First-principles data

a Σ3 twist (110) grain boundary in Co, second form, with S in hole 1 and B in hole 2 by PET-OMATPES (a learned potential) -> energy of segregation per defect -1.51 eV, specific grain-boundary energy -0.678 J m⁻², GB expansion e$_{GB}$ 0.799 angstrom
a (10-11) grain boundary in Ru with S in hole 2, in a 2-fold cell by PET-MAD (a learned potential) -> energy of segregation per defect 0.0414 eV, specific grain-boundary energy 0.423 J m⁻², GB expansion e$_{GB}$ 0.519 angstrom
a (11-21) grain boundary in Ru with O in hole 1 and S in hole 2 by PET-MAD (a learned potential) -> energy of segregation per defect 0.0776 eV, specific grain-boundary energy 0.799 J m⁻², GB expansion e$_{GB}$ 0.995 angstrom
Ru (20$\bar{2}$1) grain boundary with O segregated to interstitial sites 1 and 3 by PET-MAD (a learned potential) -> energy of segregation per defect -1.28 eV, specific grain-boundary energy -0.886 J m⁻², GB expansion e$_{GB}$ 0.620 angstrom
a Σ5(210) grain boundary in Cu with O in hole 1, in a 4-fold cell by PET-MAD (a learned potential) -> energy of segregation per defect -0.973 eV, GB expansion e$_{GB}$ 0.404 angstrom
Rh Σ11(113) grain boundary with N at interstitial site 1 by r2SCAN (our DFT code, relaxing) -> energy of segregation per defect -0.000708 eV, specific grain-boundary energy 0.487 J m⁻², GB expansion e$_{GB}$ 0.582 angstrom
Σ13(134) copper grain boundary with boron replacing the host atom at the large-volume site by PET-MAD (a learned potential) -> energy of segregation per defect -1.30 eV, specific grain-boundary energy 0.273 J m⁻², GB expansion e$_{GB}$ 0.368 angstrom
Σ3(111) grain boundary in Cu with C in hole 2 and C in hole 3 and its roomy atom taken out and its tight atom taken out, in a 3-fold cell by PET-MAD (a learned potential) -> energy of segregation per defect -0.712 eV, specific grain-boundary energy -0.439 J m⁻², GB expansion e$_{GB}$ 1.30 angstrom
Ru (10$\bar{1}$3) grain boundary (structure 2) with C at interstitial site 1 by r2SCAN -> energy of segregation per defect -0.944 eV, specific grain-boundary energy 0.422 J m⁻², GB expansion e$_{GB}$ 0.239 angstrom, area-specific resistance 0.5696 fΩ m²
Σ5(210) CSL boundary of Cu (cell enlarged 3-fold) hosting S in interstitial cavity 1 by PET-MAD (a learned potential) -> energy of segregation per defect -0.686 eV, GB expansion e$_{GB}$ 0.616 angstrom
Σ7(123) grain boundary in W with B at interstitial site 1 in a 2-fold supercell by PET-MAD (a learned potential) -> energy of segregation per defect -3.26 eV, specific grain-boundary energy 0.891 J m⁻², GB expansion e$_{GB}$ 0.389 angstrom
a Σ3(111) grain boundary in Ir with P for its roomy atom, in a 3-fold cell by PET-MAD (a learned potential, grain ang: 19, relaxed ang: 12) -> energy of segregation per defect 0.0915 eV, specific grain-boundary energy 0.15 J m⁻², GB expansion e$_{GB}$ 0.680 angstrom
Σ5(210) grain boundary in Rh with S at interstitial site 1 and F at interstitial site 2 by r2SCAN -> energy of segregation per defect -1.98 eV, specific grain-boundary energy -2.45 J m⁻², GB expansion e$_{GB}$ 1.72 angstrom, area-specific resistance 0.9065 fΩ m²
a (21-30) grain boundary in Ru with its roomy atom taken out and its tight atom taken out by PET-MAD (a learned potential) -> energy of segregation per defect -0.869 eV, specific grain-boundary energy 2.96 J m⁻², GB expansion e$_{GB}$ 0.684 angstrom
(20$\bar{2}$3) ruthenium grain boundary containing an interstitial fluorine impurity in cavity 1 by PET-MAD (a learned potential) -> energy of segregation per defect -2.48 eV, specific grain-boundary energy 0.203 J m⁻², GB expansion e$_{GB}$ 0.512 angstrom
Ir Σ9(221) GB with two H interstitials (sites 1 and 2) by PET-MAD (a learned potential) -> energy of segregation per defect -0.742 eV, GB expansion e$_{GB}$ 0.425 angstrom
2-fold supercell of the Σ5(210) iridium grain boundary with hydrogen and boron co-segregated to interstitial sites 1 and 2 respectively by PET-MAD (a learned potential) -> energy of segregation per defect -1.08 eV, GB expansion e$_{GB}$ 0.603 angstrom
a Σ11(113) grain boundary in Rh with B for its roomy atom and Si for its tight atom, in a 2-fold cell by PET-MAD (a learned potential) -> energy of segregation per defect 0.0698 eV, specific grain-boundary energy 0.524 J m⁻², GB expansion e$_{GB}$ 0.961 angstrom
6-fold supercell of the Σ3(111) copper grain boundary with carbon in interstice 1 and oxygen replacing the host atom at the spacious site by PET-MAD (a learned potential) -> energy of segregation per defect -0.23 eV, specific grain-boundary energy -0.192 J m⁻², GB expansion e$_{GB}$ 0.461 angstrom
C-segregated Σ3(111) Ir GB (2-fold cell, interstitial site 1) by r2SCAN (our DFT code, relaxing) -> energy of segregation per defect -0.991 eV, specific grain-boundary energy -1.07 J m⁻², GB expansion e$_{GB}$ 0.566 angstrom
Σ17(410) GB of Cu with its spacious and compact Cu sites both vacant by PET-MAD (a learned potential, grain ang: 18, relaxed ang: 13) -> energy of segregation per defect -0.335 eV, GB expansion e$_{GB}$ 0.829 angstrom
Mo Σ3(112) with S_Mo at the tight GB site (2× cell) by LDA (Quantum ESPRESSO, on a learned potential's structure) -> energy of segregation per defect -0.857 eV
Σ27(115) grain boundary in Co with H at interstitial sites 1 and 3 and substitutional Si at the tight site by PET-OMATPES (a learned potential) -> energy of segregation per defect -0.327 eV, specific grain-boundary energy 0.228 J m⁻², GB expansion e$_{GB}$ 0.859 angstrom
Rh Σ3(111) grain boundary with Cl substituted at the loose site and F at the tight site (3× supercell) by PET-MAD (a learned potential) -> energy of segregation per defect -0.667 eV, specific grain-boundary energy -1.11 J m⁻², GB expansion e$_{GB}$ 1.72 angstrom